{"compound": "theta-Al₂O₃", "system": "N-vacancy pair (NO–VAl), charge +3, spin 1/2, on the Al site with 4 O at a mean 1.77 Å and the O site with 3 Al at a mean 1.83 Å, about Cs symmetry, nucleus: Al with 4 O at 1.74 to 1.89 Å, 2.86 Å from the atom with the most spin, mean of 2 alike", "method": "hybrid DFT (HSE06)", "remark": "the isotropic part lacks core polarization", "principal ²⁷Al hyperfine value (smallest in size) [MHz]": -0.43, "principal ²⁷Al hyperfine value (middle in size) [MHz]": -2.95, "principal ²⁷Al hyperfine value (largest in size) [MHz]": -3.03}
{"compound": "aluminum nitride AlN", "system": "Hf-Hf pair (HfAl–HfAl), charge 0, spin 1, about Cs symmetry, nucleus: Al with 4 N at 1.88 to 1.89 Å, 3.27 Å from the atom with the most spin, mean of 2 alike", "method": "hybrid DFT (HSE06)", "remark": "the ground state is unsure; the isotropic part lacks core polarization", "principal ²⁷Al hyperfine value (smallest in size) [MHz]": 9.52, "principal ²⁷Al hyperfine value (middle in size) [MHz]": 9.78, "principal ²⁷Al hyperfine value (largest in size) [MHz]": 11.9}